{"compound": "interstitial O in amorphous In-Ga-Zn oxide (In:Ga:Zn = 1:1:2)", "system": "charge -2, as an oxide ion, with O bonded to Ga at 1.82 Å, Zn at 2.12 Å, In at 2.17 Å", "method": "r2SCAN meta-GGA", "remark": "a learned potential made the glass", "highest local vibrational mode frequency of the defect (harmonic, frozen host) [cm-1]": 615, "Bader charge of that O [e]": -1.30}
{"compound": "Si nitride Si-N bond cleavage by HF2⁻ (Si(NH2)2F-NHSiH3 cluster, aqueous phase)", "system": "no further explicit waters, etchant at 1 mol/L, associative path", "method": "LC-ωPBE-D3(BJ)/SMD//B3LYP-D4", "remark": "this method missed its lab check; probably overstates the barrier, as another protonated group would leave first; with so few waters the separated reactants lie too high, so the etchant seems too reactive; ωB97M-V's Si-N barriers are far below those from measured etch rates", "overall free-energy barrier ΔG‡ (25 °C, largest climb from the reactants or any earlier minimum, even an off-pathway one) [kJ mol⁻¹]": 58.6, "log10 k (Eyring, per bond, k in s⁻¹, 25 °C, 1 M etchant)": 2.5}